polar o-ZrO2 co-doped on the cation sublattice with La (6.25%) and W (3.12%), fully relaxed Zr29La2WO64 supercell, one special quasi-random structure by r2SCAN+rVV10 -> tr(ε^S)/3 (static, relative) 27.4, static relative permittivity εr along the long axis a at constant strain 22.8, strain-clamped static dielectric constant εbb 29.9, εcc(0) at fixed strain, c being the polar axis 29.6
β-Si3N4(10-10) surface with 4.5 NH2/nm² and 4.5 NH/nm², reaction NH2* + aniline → NHPh* + NH3 (surface group's replacement), in-plane supercell area of 1.32 nm² by r2SCAN+rVV10 (remark: not checked against measurements) -> energy barrier relative to the adsorbed reactants 1.73 eV, energy of the transition state with respect to the infinitely separated reactants 0.86 eV, reverse activation energy relative to the adsorbed products 1.28 eV, overall barrier for reaction and desorption, taken as the largest uphill energy difference from any earlier to any later state 1.73 eV
reaction step from N(CH3)2* and NH3* to HN(CH3)2* and NH2* on the W(110) facet by RPBE//rev-vdW-DF2 (remark: not checked against measurements) -> reaction energy with each species adsorbed separately -0.23 eV
SiOCH model surface of methylated a-SiO2 (2.8 Si-CH3/nm², 1.4 OH/nm²), reaction O-[C3H9Si]* + HfCl4 → O-HfCl3* + [C3H9Si]Cl at a full inhibitor layer of (dimethylamino)trimethylsilane (bound by SiMe3(NMe2) + H* → SiC3H9* + C2H7N; 0.7 per nm²), surface cell area 1.45 nm², p = 10 Pa by transition-state theory on rev-vdW-DF2//r2SCAN+rVV10 (remark: not checked against measurements; one patch of a glass that a learned potential made; the slab may have a lower form; with estimated vibrations) -> log10 of the net turnover frequency in s⁻¹ at 150 °C, neglecting competing reactions -12.1, log10 of the net turnover frequency in s⁻¹ at 250 °C, neglecting competing reactions -9.8, log10 of the net turnover frequency in s⁻¹ at 350 °C, neglecting competing reactions -8.2
amorphous HfO2 surface with an OH density of 6.7 nm⁻², methoxo(methyl)bis(methylcyclopentadienyl)hafnium adsorbed on a full inhibitor layer of acetylacetone (enol) (bound by Hacac + OH* → C5H7O2* + H2O; 3.3 per nm²), less one molecule per cell,, A = 1.19 nm² per cell by transition-state theory on ωB97M-V//r2SCAN+rVV10 (remark: not checked against measurements; one patch of a glass that a learned potential made; with estimated vibrations) -> Arrhenius activation energy for molecular desorption (250 °C) 0.87 eV, log10 of the first-order rate constant for molecular desorption in s⁻¹ at 150 °C 8.4, log10 of the first-order rate constant for molecular desorption in s⁻¹ at 250 °C 10.4, log10 of the first-order rate constant for molecular desorption in s⁻¹ at 350 °C 11.7
W native oxide, modeled as a-WO3 with 4.1 OH/nm², reaction O-H* + MoO2Br2 → O-MoOBr2(OH)*, surface cell area 1.46 nm², p = 10 Pa by transition-state theory on HSE06-D3(BJ)//r2SCAN+rVV10 (remark: r2SCAN+rVV10 missed its lab check on sticking probabilities; a lower path may exist; includes a surface proton's move; one patch of a glass that a learned potential made; the product can fall back, so it assumes a further step that takes 1 s; with estimated vibrations) -> log10 of the net turnover frequency in s⁻¹ at 150 °C, neglecting competing reactions -4.9, log10 of the net turnover frequency in s⁻¹ at 250 °C, neglecting competing reactions -6.7, log10 of the net turnover frequency in s⁻¹ at 350 °C, neglecting competing reactions -7.9, log10 of the net turnover frequency in s⁻¹ at 450 °C, neglecting competing reactions -8.8
bare Cu(111), C atom (in C8H8O2Ru; bonded to 2 H and 2 C; one of 2 alike) of reacted tricarbonyl(1,3-cyclohexadiene)ruthenium (split into C8H8O2Ru (on Cu) and CO (on Cu)), coverage 1.14 per nm² by r2SCAN ΔSCF on r2SCAN+rVV10 geometries (remark: not checked against measurements; other products may be lower) -> initial-state part of the C 1s shift (relative to C bonded to 2 H and 2 C in gaseous Ru(chd)(CO)3, after adding the adsorbate-free surface's work function) 0.62 eV
gas-phase dissociative ionization e⁻ + GeMe3(OPh) → GeMe2(OPh) + CH3⁺ + 2 e⁻ by r2SCAN-D4//ωB97X-D3(BJ) (remark: not checked against measurements) -> 0 K thermochemical threshold energy 13.26 eV
pair of neutral Y and Rh atoms in vacuum, lowest electronic state found, relative to the separated-atom limit by scalar-relativistic CCSD(T) (remark: not checked against measurements) -> pair potential V(r) at r = 1 Å 183.6 eV, pair potential V(r) at r = 1.1 Å 109.9 eV, pair potential V(r) at r = 1.2 Å 65.48 eV, pair potential V(r) at r = 1.3 Å 38.01 eV, pair potential V(r) at r = 1.8 Å -3.000 eV, pair potential V(r) at r = 2 Å -4.911 eV
the gas-phase reaction Al(CH3CH(CH2)CH3)2(CH3O) → Al(CH3CH(CH2)CH3)(CH3O)(CH3) + CH3CHCH2 by transition-state theory on r2SCAN-D4//PBE0-D3(BJ) with Lindemann falloff (remark: the same calculation in ωB97M-V missed its lab check on main-group rates) -> base-10 logarithm of the reaction rate constant in s⁻¹ at 300 °C in N2 at 100 Pa 0.3
non-crystalline InGaZnO4 formed by cooling at 3 kelvin per picosecond, In atom (with a share of the trapped electrons; neighbours O at 2.09, 2.20, 2.37 and 2.59 Å; nearest metal Ga at 2.75 Å; 2.71 Å from the defect) at interstitial H (charge -1; as a hydroxyl; nearest metals Zn at 2.2 Å, In at 2.6 Å, Ga at 2.6 Å, In at 2.7 Å and In at 2.8 Å) by r2SCAN ΔSCF (remark: not checked against measurements; a learned potential made the glass; metals trap two of the electrons, and in HSE06 such forms are almost never as stable as charge +1; includes a lasting rearrangement of the glass; without the cell's charged background, about 0.2 eV higher per unit of positive charge) -> In 3d core-level shift (CLS) from the mean In binding energy in the pristine film -0.45 eV
Si dangling bond (back-bonded to two Ge and one O) near the HfO2/SiO2/Si0.75Ge0.25(001) interface with Si0.75Ge0.25 strained to Si, 0.4 Å into the Si0.75Ge0.25 from interface 4, the lower (001) face of Si0.75Ge0.25 against SiO2, total charge 0, reaction: among the atoms of Si-Cl + H2O, a step that breaks Si-Cl and forms Si-O, Hf-Cl and Cl-H by HISS (remark: one path at one site in one model; not checked against measurements) -> ΔE of the final state (reference: passivated site alone at q = 0 and free H2O) -0.72 eV
aqueous cleavage of the Si-O bond of Si(OH)2-O in the ring Si(OH)2O(SiH2O)4 (a cluster model of SiO2) by HF2⁻, associative pathway, 3 additional explicit waters, etchant concentration 1 mol/L by ωB97M-V/SMD//B3LYP-D4 (remark: this method missed its lab check) -> effective activation Gibbs energy at 25 °C (maximum rise above the lowest preceding minimum, reactants included) 47.1 kJ/mol, log₁₀(k_TST/s⁻¹) per bond (25 °C, [etchant] = 1 M) 4.5, log k2 (Eyring, per bond, k2 in M⁻¹ s⁻¹, 25 °C, infinite dilution) 4.5
ZrHfO4 [Pc], aluminum–hydrogen defect pair (Al_Hf–H_i), defect with net charge 0 in the polar orthorhombic polymorph, (001) planes occupied alternately by hafnium and zirconium by DFT (r2SCAN) (remark: such values missed their lab check) -> initial-state O 1s BE shift vs. pristine bulk (one atom, 2.9 Å from defect center) -0.07 eV, initial-state EB(defective) − EB(pristine) for O 1s, averaged over 2 atoms 3.0 Å from the defect center 0.06 eV, initial-state O 1s BE shift vs. pristine bulk (one atom, 3.6 Å from defect center) 0.01 eV, initial-state O 1s BE shift vs. pristine bulk (one atom, 3.8 Å from defect center) 0.20 eV
the gas-phase dissociative ionization e⁻ + CH3CO → CH2=C=O + H⁺ + 2 e⁻, parent molecule: acetyl radical by ωB97M-V//ωB97X-D3(BJ) (remark: not checked against measurements) -> 0 K thermochemical threshold energy 15.21 eV
third intermediate in the aqueous cleavage of the Ta-O bond of TaO(OH)2-OTaO(OH)2 (a cluster model of Ta2O5) by H2O2 (keeping its O-O bond), 3 further explicit waters, etchant at 1 mol/L, a path on which the metal first binds the new group; at this point: with the bond whole and a new group other than water on the metal by B3LYP-D4/C-PCM -> internuclear distance of the scissile Ta–O bond to the leaving group 1.974 Å